Task: estimate the r²SCAN result for Ba2Ir2Ga2B (space group C2/m).
Answer: electrons per atom (filled shells, Ba 5p) 5.9, band centre from the Fermi level (filled shells, Ba 5p) -13.52 eV, electrons per atom (filled shells, Ir 5d) 8.1, band centre from the Fermi level (filled shells, Ir 5d) -2.77 eV, electrons per atom (filled shells, Ga 4s) 1.5 and band centre from the Fermi level (filled shells, Ga 4s) -6.08 eV

Q: What does r²SCAN give for Li2AgPO4 (space group I-42m)?
A: The distance to the next valence band is 1.01 eV.

Q: What does r²SCAN give for NaAgPbF6 (space group P4_2nm, #102)?
A: The formation energy is -2.14 eV per atom.

Task: estimate the r2SCAN+rVV10 result for PrHI2 (space group R3m, #160).
Answer: volume 29.0 Å³ per atom

Task: estimate the r²SCAN result for Sr2ZnIn (space group Fm-3m, #225).
Answer: electrons per atom (filled shells, Zn 3d) 10, band centre from the Fermi level (filled shells, Zn 3d) -7.11 eV, electrons per atom (filled shells, In 5s) 1.6, band centre from the Fermi level (filled shells, In 5s) -5.09 eV, electrons per atom (filled shells, In 5p) 3.4 and band centre from the Fermi level (filled shells, In 5p) -0.90 eV

Task: estimate the r²SCAN result for Mg6Ni5Rh (space group Cmmm, #65).
Answer: resistivity times mean free path along worst axis 17.0 ×10⁻¹⁶ Ω m² and spin polarisation of current 4 %

Q: What does r2SCAN+U give for KTlUBr6 (space group P-31c, #163)?
A: The formation energy is -1.58 eV per atom.

Task: estimate the r²SCAN result for Pd6Cu5In (space group Cmmm, #65).
Answer: reflectance (450 nm) 55 %, reflectance (550 nm) 61 %, reflectance (633 nm) 65 % and reflectance (650 nm) 65 %

Task: estimate the r²SCAN result for SrRhTeO6 (space group P312, #149).
Answer: bulk over shear modulus 2.23, longitudinal sound speed 5.55 km/s, transverse sound speed 2.94 km/s, mean sound speed 3.28 km/s, Debye temperature 405 K and minimum lattice thermal conductivity 1.1 W/(m K)

Task: estimate the HSE06 result for Ba2Cu2F7 (space group P-1, #2).
Answer: computed band gap 0.72 eV

Q: What does r2SCAN+rVV10 shifted to the HSE06 gap give for C15H12Cl2N2 (space group P-1, #2)?
A: The refractive index at long wavelengths is 1.80, the electronic permittivity is 3.22, the refractive index at 589 nm is 1.84, the birefringence at long wavelengths is 0.107, the birefringence at 589 nm is 0.118 and the Abbe number is 24.

Task: estimate the r²SCAN result for Ca6MgIn5 (space group Cmmm, #65).
Answer: volume 28.5 Å³ per atom

Task: estimate the r2SCAN+rVV10 result for Cs4PdP2S8 (space group P-1).
Answer: elastic constant (C44) 8.8 GPa, elastic constant (C55) 7.8 GPa, elastic constant (C66) 6.9 GPa, elastic constant (C14) -1.8 GPa, elastic constant (C15) 0.3 GPa and elastic constant (C16) -3.7 GPa

Task: estimate the r²SCAN result for KZnSF (space group P6_3mc, #186).
Answer: volume 20.4 Å³ per atom

Task: estimate the r²SCAN result for Nb8O3(PO4)(P2O7)7 (space group P1, #1).
Answer: magnetisation 0.033 T

Q: What does r²SCAN give for epsilon-Ti2N (space group P4_2/mnm, #136)?
A: The states at the Fermi level is 0.45 per eV per atom.

Task: estimate the r²SCAN result for TlLaO (space group P4/nmm, #129).
Answer: plasma frequency 3.46 eV, rms Fermi velocity 4.91 ×10⁵ m/s, resistivity times mean free path 23.4 ×10⁻¹⁶ Ω m², lowest plasma frequency 1.48 eV, highest plasma frequency 4.11 eV and resistivity times mean free path along best axis 17.3 ×10⁻¹⁶ Ω m²

Task: estimate the r²SCAN result for Pt2MnGa (space group P4/mmm, #123).
Answer: electrons per atom (filled shells, Ga 4p) 2.4 and band centre from the Fermi level (filled shells, Ga 4p) -4.85 eV

Q: What does r²SCAN give for ScRh2Ga (space group P4/mmm)?
A: The electrons per atom (filled shells, Ga 4p) is 2.3 and the band centre from the Fermi level (filled shells, Ga 4p) is -3.59 eV.

Q: What does r2SCAN+rVV10 give for C7H13N13O5 (space group P-1, #2)?
A: The mean Bader charge (C) is 1.16 e, the mean Bader charge (H) is 0.54 e, the mean Bader charge (O) is -1.08 e and the mean Bader charge (N) is -0.75 e.

Task: estimate the r2SCAN shifted to the HSE06 gap result for Na2TcCl2F4 (space group C2/m, #12).
Answer: onset of direct absorption at 1 per μm 4.16 eV, computed onset above band gap 0.86 eV, onset of direct absorption at 10 per μm 5.14 eV, direct absorption at 589 nm 0.00 per μm and efficiency of an ideal solar cell 0.5 μm thick by direct absorption 0.0 %

Q: What does r²SCAN give for YbPdIn2 (space group Cmcm)?
A: The colour CIELAB (L*) is 78, the colour CIELAB (a*) is 0.00, the colour CIELAB (b*) is -1 and the colour CIELAB (C*) is 1.

Task: estimate the r²SCAN result for Rh2PtSn4 (space group C2/m).
Answer: electrons per atom (filled shells, Sn 5p) 2.4 and band centre from the Fermi level (filled shells, Sn 5p) -3.28 eV

Task: estimate the r²SCAN result for Sr2GaRuO6 (space group Fm-3m, #225).
Answer: distance to the next valence band of its spin 0.36 eV